First-principles data

| Crystal | Space group | System | Method | Remark | Specific surface energy [J/m^2] |
|---|---|---|---|---|---|
| Al2GaPSb2 | Cm, no. 8 | (010) slab, d_slab = 10.5 Å | DFT-LDA | doubtful: it includes the strain energy of another functional's geometry | 0.77 |
| Ge2C | I-4m2, no. 119 | (100) slab, d_slab = 7.0 Å | GGA-PBEsol | - | 1.26 |